compound, space group, theory, result
HfNbSnC, P63mc, r2SCAN, "tin 5p band centre (filled states only, Fermi level at zero) -3.68 eV; n(C 2p) per atom summed over filled states 3.2; carbon 2p band centre (filled states only, Fermi level at zero) -4.36 eV"
Pd2EuAs2, I4/mmm, r2SCAN, "arsenic 4s band centre (filled states only, Fermi level at zero) -11.77 eV; n(As 4p) per atom summed over filled states 3.5; arsenic 4p band centre (filled states only, Fermi level at zero) -4.12 eV"